Computed values

Q: What does RPBE on r2SCAN geometries give for a primary knock-on silicon atom in elemental silicon (Si) (space group No. 227) (144-atom simulation box at 0 K, one trajectory at recoil energy 14.3 eV, 4 bonded Si neighbours, knock-on along [-0.6 1 -0.49] at 18° to the direction towards one of them, Si atom 2.2 Å forward along the recoil axis and 0.7 Å off it) (remark: not checked against measurements)?
A: The potential energy over the perfect crystal's (at the trajectory's highest frame) is 10.58 eV.